{"formula": "tetragonal (P42/nmc) HfO2 with La on 12.5% of the cation sites, Ge on 6.25% of the cation sites and compensating vacancies on 3.12% of the O sites", "case": "stress-free, one quasi-random Hf26La4Ge2O62 cell", "xc": "DFT (r2SCAN)", "remark": "not checked against measurements; the tetragonal cell is distorted, and is tetragonal only on average", "mean optical permittivity": 4.60}
{"formula": "gaseous GeMe2", "case": "name: dimethylgermanium", "xc": "ωB97M-V//ωB97X-D3(BJ)", "Ge 4p share of the extra electron's orbital in the relaxed anion [%]": 93, "H 1s share of the extra electron's orbital in the relaxed anion [%]": 5, "root-mean-square radius of the extra electron's orbital in the relaxed anion [Å]": 2.1}
{"formula": "AlN(0001) surface terminated by NH2 on three quarters of the top Al and by NH3 on the remaining quarter", "case": "reaction Mo(CO)6 → Mo(CO)5* + CO, supercell area of 1.00 nm²", "xc": "rev-vdW-DF2//r2SCAN+rVV10", "remark": "r2SCAN+rVV10 missed its lab check on barriers; the polar slab has an unscreened field", "activation barrier (from the adsorbed state) [eV]": 1.43, "transition-state energy (relative to the separated reactants) [eV]": 1.09}
{"formula": "gaseous Sn(allyl)Me3", "case": "name: (allyl)trimethyltin", "xc": "ωB97M-V//ωB97X-D3(BJ)", "remark": "not checked against measurements; the ion is at best metastable", "adiabatic electron affinity [eV]": -0.51, "anion vertical detachment energy [eV]": 0.79}
{"formula": "wurtzite ZnO with 33.3% Mg on the cation sublattice", "case": "stress-free, Zn32Mg16O48 SQS supercell, one configuration, monodomain", "xc": "DFT (PBEsol)", "remark": "not checked against measurements", "elastic constant C11 [GPa]": 197, "elastic constant C12 [GPa]": 115, "elastic constant C13 [GPa]": 102, "elastic constant C33 [GPa]": 190, "elastic constant C44 [GPa]": 40}
{"formula": "the reaction RuCp2(g) + AlH3(N(CH3)3)(g) → RuAl(s) + 2 CpH(g) + N(CH3)3(g) + 1/2 H2(g)", "xc": "CCSD(T) with measured sublimation enthalpies and rev-vdW-DF2's formation energy of the solid", "reaction enthalpy at 298 K [eV]": -0.65}
{"formula": "otherwise H-covered Si(110)", "case": "band of the rock of GeH3 bonded to Si (mixed with the motion of the slab's own bonds; 2 modes per cell) at the reacting site after the step GeH4(g) → GeH3* + H* (at two bonded surface atoms (bare Si and bare Si)), 1.3 nm² cell", "xc": "DFT (PBEsol)", "remark": "not checked against measurements; the product may have lower forms", "infrared intensity (per cell, field normal to the surface) [km/mol]": 1.2}
{"formula": "diamond (C)", "case": "substitutional Be, total magnetization (μB): 3 for q = +1, 2 for q = 0", "xc": "DD-r2SCAN", "remark": "the spin is unsure", "transition level above valence band (+1/0) [eV]": 0.22, "transition level below conduction band (+1/0) [eV]": 5.37}
{"formula": "wurtzite Al0.67Sc0.33N with As on 2.08% of the anion sites", "case": "stress-free, one quasi-random Al32Sc16N47As cell", "xc": "hybrid DFT (HSE06)", "static permittivity perpendicular to c (at fixed strain)": 9.53, "static permittivity along c (at fixed strain)": 13.25}
{"formula": "vapor-phase conversion of Al(C2H5)3 and OH into Al(C2H4)(C2H5)2 and H2O by an abstraction mechanism", "xc": "transition-state theory with Eckart tunneling on PW6B95-D3(BJ)//ωB97X-D3(BJ)", "remark": "in ωB97M-V at 300 °C it's limited by collisions, so only an upper bound; overstated, as the saddle lies below the reactants; the pair may be trapped as a complex", "log10 of the rate constant in cm³ molecule⁻¹ s⁻¹ (100 °C, high-pressure limit)": -9.2, "log10 of the rate constant in cm³ molecule⁻¹ s⁻¹ (200 °C, high-pressure limit)": -9.2, "log10 of the rate constant in cm³ molecule⁻¹ s⁻¹ (300 °C, high-pressure limit)": -9.1, "log10 of the rate constant in cm³ molecule⁻¹ s⁻¹ (400 °C, high-pressure limit)": -9.1}
{"formula": "amorphous Al2O3 surface with 7.2 F atoms per nm²", "case": "full inhibitor layer of (dimethylamino)trimethylsilane (bound by SiMe3(NMe2) → SiMe3(NMe2)*), surface cell area 1.11 nm², 0.9 molecules nm⁻²", "xc": "r2SCAN+rVV10", "remark": "one more molecule would fit; one patch of a glass that a learned potential made; the slab has a lower form", "fraction of the surface covered by the molecules' van der Waals spheres": 0.39, "diameter of the widest opening [Å]": 6.6, "mean height of the molecules' top atoms above the surface [Å]": 4.0}
{"formula": "gaseous SiH2(nBu)⁺", "case": "singlet, cation of: butyldihydridosilicon", "xc": "ωB97X-D3(BJ)", "zero-point energy [eV]": 3.826}
{"formula": "gaseous LaCl2(NHMe)⁺", "case": "doublet, cation of: dichloro(methylamido)lanthanum", "xc": "ωB97X-D3(BJ)", "zero-point energy [eV]": 1.463}
{"formula": "otherwise H-passivated Si(001)-2×1 surface", "case": "reaction SiH3Cl(g) → SiH2Cl* + H* (dissociative adsorption) at the two atoms of one dimer (bare Ge and bare Ge), surface supercell of 2.36 nm²", "xc": "transition-state theory on ωB97M-V//r2SCAN+rVV10", "remark": "r2SCAN+rVV10 missed its lab check on barriers", "log10 of the rate of crossing the barrier in s⁻¹ (from the gas at 1 Torr, per free site, 400 °C)": 0.8, "log10 of the rate of crossing the barrier in s⁻¹ (from the gas at 1 Torr, per free site, 600 °C)": 1.1, "log10 of the rate of crossing the barrier in s⁻¹ (from the gas at 1 Torr, per free site, 800 °C)": 1.4, "log10 of the rate of crossing the barrier in s⁻¹ (from the gas at 1 Torr, per free site, 1000 °C)": 1.5, "log10 of the rate constant of crossing the barrier in s⁻¹ (from the adsorbed state, 400 °C)": 8.5, "log10 of the rate constant of crossing the barrier in s⁻¹ (from the adsorbed state, 600 °C)": 9.4}
{"formula": "complexation of aqueous As(OH)3 by C4H6O6 to form As(C4H4O6)(OH) plus 2 H2O", "case": "ligand, in any protonation state: L-tartrate", "xc": "PBE0-D3(BJ)/SMD//B3LYP-D4 with no outer waters", "remark": "not checked against measurements, and ωB97M-V/SMD's mean absolute error on binding constants is 8.1 log units", "log10 of the equilibrium constant at 25 °C": 0.9}
{"formula": "OH-terminated amorphous SiO2 (4.1 OH nm⁻²)", "case": "reaction O-H* + RuO4 → O-RuO3(OH)* at a full inhibitor layer of butyl(dimethylamino)dimethylsilane (bound by SiMe2(nBu)(NMe2) + H* → SiC6H15* + C2H7N; 2.1 per nm²), less one molecule per cell,, supercell area of 1.45 nm²", "xc": "HSE06-D3(BJ)//r2SCAN+rVV10", "remark": "not checked against measurements; its electronic state is in doubt; one patch of a glass that a learned potential made; the slab has a lower form", "reaction energy (from the separated reactants to the adsorbed products) [eV]": 0.96}
{"formula": "CH2NCH2(a) → CH2N(a) + CH2(a) at the Si-terminated NiSi2(111) surface", "xc": "optB88-vdW//rev-vdW-DF2", "remark": "not checked against measurements", "reaction energy (each species adsorbed separately) [eV]": 0.34}
{"formula": "bare ruthenium(0001)", "case": "reaction Hf(OtBu)4 → C16H35HfO4* + H* (by C-H scission; Hf(OtBu)4 = tetrakis(tert-butoxo)hafnium) at a full inhibitor layer of acetic acid (bound by AcOH → C2H3O2* + ½ H2; 7.6 per nm²), less one molecule per cell,, in-plane cell area 1.57 nm², pressure of the gas 10 Pa", "xc": "transition-state theory on optB88-vdW//r2SCAN+rVV10", "remark": "not checked against measurements; with estimated vibrations", "Arrhenius activation energy of the reaction from the adsorbed state (250 °C) [eV]": 1.98, "log10 of the rate constant of the reaction from the adsorbed state in s⁻¹ (250 °C)": -7.8, "log10 of the reverse rate constant in s⁻¹ (250 °C)": 9.2, "log10 of the reaction probability per collision (250 °C)": -20.0}
{"formula": "amorphous In-Ga-Zn oxide (In:Ga:Zn = 1:1:2)", "case": "O atom (bonded to 2 Ga and 1 Zn; 3.99 Å from the defect) at interstitial H (charge -1; as a hydroxyl; nearest metals Ga at 2.3 Å, Zn at 2.4 Å, Zn at 2.5 Å, Zn at 2.5 Å and In at 3.1 Å)", "xc": "HSE06 on r2SCAN geometries", "remark": "such values missed their lab check; a learned potential made the glass; it may ionize in a larger cell; metals trap two of the electrons, and in HSE06 such forms are almost never as stable as charge +1", "quadrupole coupling C_Q of ¹⁷O [MHz]": 3.92}
{"formula": "SrCu4As2", "sg": "R-3m", "xc": "DFT (r2SCAN)", "lattice constant a (hexagonal axes) [Å]": 4.155, "lattice constant c (hexagonal axes) [Å]": 23.619}
{"formula": "gaseous InMeI2⁻", "case": "doublet, anion of: diiodo(methyl)indium", "xc": "ωB97X-D3(BJ)", "Hirshfeld charge on the In atom [e]": 0.13, "Hirshfeld charge on the methyl ligand [e]": -0.28, "Hirshfeld charge on each I atom [e]": -0.43, "Hirshfeld spin population on the In atom": 0.64, "Hirshfeld spin population on the methyl ligand": 0.15, "Hirshfeld spin population on each I atom": 0.10}
{"formula": "the gas-phase reaction Al(CH3CH(CH2)CH3)2(iPr-amd) → Al(CH3CH(CH2)CH3)2 + iPr-amd", "case": "iPr-amd: N,N'-diisopropylacetamidinate", "xc": "a collision-limit estimate on r2SCAN-D4//PBE0-D3(BJ) with Lindemann falloff", "remark": "not checked against measurements", "log10 of an upper bound on the rate constant in s⁻¹ (300 °C, in 100 Pa of N2)": -22.8}
{"formula": "Co adatom (single) on Co(0001), top layer Co_3Al in composition", "xc": "RPBE", "remark": "not checked against measurements; the added element's arrangement is assumed", "hopping diffusion barrier in the easiest direction [eV]": 0.647}
{"formula": "N on O's site in amorphous In-Zn oxide (In:Zn = 2:1)", "case": "at an O site originally bonded to In at 2.09 Å, In at 2.22 Å, In at 2.25 Å, Zn at 2.47 Å", "xc": "HSE06 (relaxed in HSE06)", "remark": "a learned potential made the glass; not checked against measurements, and a related check on crystals missed; one site in one model", "transition level below conduction band (+1/0) [eV]": -1.05, "transition level above valence band (+1/0) [eV]": 2.99}